First-principles data

| Crystal | Case | Theory | Remark | Result |
|---|---|---|---|---|
| gas-phase reaction [CdCl2]2 → 2 CdCl2 | - | a collision-limit estimate on r2SCAN-D4//PBE0-D3(BJ) | not checked against measurements | log10 of an upper bound on the high-pressure rate constant in s⁻¹ (200 °C) 5.9; log10 of an upper bound on the high-pressure rate constant in s⁻¹ (300 °C) 7.7; log10 of an upper bound on the high-pressure rate constant in s⁻¹ (400 °C) 9.0 |
| P21/c-phase Hf$_{0.5}$Zr$_{0.5}$O$_2$ with 6.25% of cation sites La, 6.25% of cation sites Ga and 3.12% of O sites vacant to compensate charge | stress-free, one quasi-random Hf14Zr14La2Ga2O62 cell | HSE06 on r2SCAN+rVV10 geometries | not checked against measurements | energy relative to the polar Pca21 phase -42.0 meV per formula unit |